Computed values

crystal & symmetry & system & functional & remark & result \\
\hline
amorphous In-Ga-O with In:Ga = 2:1 & - & O atom (bonded to 2 In and 1 Ga at 1.90 to 2.22 Å), pristine, quenched model 8 & DFT (r2SCAN) & such values missed their lab check; a learned potential made the glass & quadrupole coupling C_Q of ¹⁷O 2.77 MHz; field-gradient asymmetry η 0.40 \\
bare m-ZrO$_{2}$($\bar{1}$11) surface & - & N atom (bonded to 2 N, and to Zr of the surface) of intact adsorbed benzotriazole, surface coverage 0.75 nm⁻² & r2SCAN ΔSCF on r2SCAN+rVV10 geometries & its lab check passed, but had no case like this; less sure, as electrons probably drifted into a level that the hole pulls down & core-level N 1s binding energy (from the vacuum level of the adsorbate-free surface, calibrated to one measured line) 406.85 eV \\
clean (100) facet of ZrN & - & ordered monolayer of the phosphonic acid C18H39O3P (R-PO(OH)2 → RPO3H* + ½ H2, R = octadecyl), 3.82 molecules/nm², 2 per cell & BEEF-vdW on rev-vdW-DF2 geometries & this kind of calculation missed its lab check; such changes were mostly too negative & change in work function on coating 0.32 eV \\
Pd diffusion along the coincidence interface of Cu(111) with Si-terminated 3C-SiC(111) & - & coincidence-site match of 13:9 surface cells, θ = 13.9°, SiC strain -1.4%, -1.4% & DFT (r2SCAN) & this method missed its lab check; an idealized interface & migration barrier of the pair of substitutional Pd and a vacancy on Cu sites (along [-101]) 0.88 eV; migration barrier of the pair of substitutional Pd and a vacancy on Cu sites (along [1-21]) 0.88 eV \\
w-AlN & - & Ti$_{\mathrm{Al}}$–H$_{\mathrm{i}}$ pair, charge -1, Cs symmetry, local vibrational mode: the highest of 3, mainly a stretch of Ti-H & DFT (r2SCAN) & - & isotope shift of the harmonic wavenumber (D in place of the defect's H) -530.4 cm-1; harmonic H/D wavenumber ratio (D in place of the defect's H) 1.400 \\
Ta$_{2}$AlC (tantalum aluminum carbide) & P6$_{3}$/mmc & Zn$_{\mathrm{Al}}$ defect & PBEsol on r2SCAN geometries & not checked against measurements & solution energy (against bulk Zn and bulk Al) 0.48 eV \\
α-GaN & - & Mg$_{\mathrm{Ga}}$–F$_{\mathrm{i}}$ pair, charge -1, spin 1/2, about Cs symmetry, nucleus: Ga with 4 N at 1.95 to 1.96 Å, 1.95 Å from the atom with the most spin, mean of 2 alike & hybrid DFT (HSE06) & the isotropic part lacks core polarization & isotropic ⁶⁹Ga hyperfine coupling a -75.7 MHz; axial ⁶⁹Ga hyperfine coupling b (A∥ = a + 2b) -1.89 MHz \\
Ge–N bond scission in GeF$_{3}$-NHGe(OH)$_{3}$ (oxidized Ge nitride surface cluster) by aqueous H$_{2}$O$_{2}$ with retention of the O–O bond & - & 3 additional explicit H₂O, etchant at 1 mol L⁻¹, associative reaction path & r2SCAN-D4/SMD//B3LYP-D4 & this method missed its lab check; the change with temperature is unreliable; rough, as its top isn't a saddle & log10 of the Eyring rate per bond in s⁻¹ (80 °C, 1 mol/L of etchant) 5.6 \\
unmodified (10$\bar{1}$0) surface of B4-type (wurtzite) ZnO & - & ligand transfer O* + GeF4 → O-GeF3* + F*, which hands F to a top Zn atom (originally bonded to 3 O), simulation cell with a 1.34 nm² cross-section parallel to the surface & ωB97M-V//r2SCAN+rVV10 & not checked against measurements & adsorption energy before reaction (negative if bound) -2.60 eV; reaction energy (from the separated reactants to the product) -2.35 eV \\
reactant complex of the gas-phase abstraction SiH(N(CH3)2)3 + Cl → SiH(N(CH2)(CH3))(N(CH3)2)2 + HCl & - & total electron spin 1/2 & ωB97X-D3(BJ) & - & C-H distance (bond that the reaction breaks) 1.10 Å; C-H Mayer bond order (bond that the reaction breaks) 0.95; Cl-H distance (bond that the reaction forms) 2.91 Å; Cl-H Mayer bond order (bond that the reaction forms) 0.00 \\
W$_{2}$C (tungsten carbide) & P$\bar{3}$1m & Nb$_{\mathrm{i}}$ defect & RPBE on r2SCAN geometries & not checked against measurements; it pushes an atom of W off its site & solution energy (against bulk Nb) 5.33 eV \\
one O atom on free-standing monolayer hexagonal BN containing one divacancy & - & - & r2SCAN+rVV10 & r2SCAN+rVV10 missed the one such barrier measured; the atom falls into the opening, which then holds it; leaving the opening costs more & barrier to pass through the sheet from where it lands 0.00 eV \\
(2×1) Si$_{0.5}$Ge$_{0.5}$(100) with one hydrogen atom chemisorbed on each atom of the surface dimers & - & etch step (*Ge)GeH3 + *Ge-H → *Ge + *Ge + GeH4(g) (GeH4 leaving, with a neighbour's H; once the site has reacted with 2 H2), computational cell spanning 1.22 nm² in the surface plane & transition-state theory on rev-vdW-DF2//r2SCAN+rVV10 & r2SCAN+rVV10 missed its lab check on barriers; one random arrangement of the alloy & log10 of the rate constant of crossing the barrier in s⁻¹ (25 °C) -10.9; log10 of the rate constant of crossing the barrier in s⁻¹ (250 °C) -0.3; log10 of the rate constant of crossing the barrier in s⁻¹ (600 °C) 5.4 \\
the reaction Ni(CH2CHCH2)(Cp)* → Ni(Cp)* + CH2CHCH2* on Al-terminated NiAl(100) & - & - & harmonic transition-state theory on r2SCAN+rVV10//rev-vdW-DF2 & the same calculation in rev-vdW-DF2 missed its lab check on barriers; the saddle has no imaginary mode on a rigid slab; the barrier may be too low, as DFT didn't follow the whole path & log10 of the forward rate constant in s⁻¹ (200 °C) 11.1; log10 of the forward rate constant in s⁻¹ (300 °C) 11.3; log10 of the forward rate constant in s⁻¹ (400 °C) 11.5; log10 of the backward rate constant in s⁻¹ (300 °C, per site at unit coverages) -0.1; log10 of the reaction probability per collision from the gas (300 °C) 0.0 \\
gas-phase formation of Sc(OH)$_{2}$Br and HBr from Sc(OH)Br$_{2}$ and H$_{2}$O by protonolysis & - & - & CCSD(T)//ωB97X-D3(BJ) & the same calculation in ωB97M-V missed its lab check on transition metals' reaction enthalpies & reaction enthalpy at 298 K 36.1 kJ/mol \\
SiHBr$_{3}$* → SiHBr$_{2}$* + Br* on the Mo/Si-terminated (110) surface of tetragonal MoSi$_{2}$ & - & - & harmonic transition-state theory on optB88-vdW//rev-vdW-DF2 & the same calculation in rev-vdW-DF2 missed its lab check on barriers; it probably has a faster way to split; the saddle is mainly another motion than the bond's breaking; further bonds break past the saddle & log10 of the forward rate constant in s⁻¹ (200 °C) 9.8; log10 of the forward rate constant in s⁻¹ (300 °C) 10.4; log10 of the forward rate constant in s⁻¹ (400 °C) 10.8; log10 of the backward rate constant in s⁻¹ (300 °C, per site at unit coverages) 6.6; log10 of the reaction probability per collision from the gas (300 °C) 0.0 \\